DFT results

Cr1 Ta4 (R-3m, no. 166) by r²SCAN => average volume per atom 16.7 Å3/atom
F2 Mn2 O1 Sr2 Te2 (I4/mmm, no. 139) by sX-LDA => calculated minimum direct band gap 2.771 eV, maximum spin magnetic moment on a single atom 4.663 Bohr magnetons
Ag2 Co1 Sn1 (P6₃/mmc, no. 194), cell parameters taken from Mg₂CoSn by BLYP => DOS within ~0.2 eV of EF 0.799 states/eV per atom, maximum spin magnetic moment on a single atom 0.001 Bohr magnetons
B6N5P (Pmm2) by HSE06 => calculated electronic band gap 1.34 eV
ordered Cd₀.₂₅Hg₀.₅Zn₀.₂₅Te₀.₂₅S₀.₇₅ (Amm2, no. 38), [010], [001] shear strain component = +2.25% by LDA => calculated electronic band gap 0.00 eV
H2 O1 Te1 (Pca2₁, no. 29) by GGA-PBEsol => calculated minimum direct band gap 1.039 eV
Hf2 Pt1 S6 (P-3m1, no. 164) by MACE-MPA-0+D3(BJ) (machine-learned potential) => min. optical phonon freq. at Γ (imag. as negative) 18.47 cm⁻¹
S2 Se1 Sn3 (C2/m, no. 12) by r²SCAN => average volume per atom 25.4 Å3/atom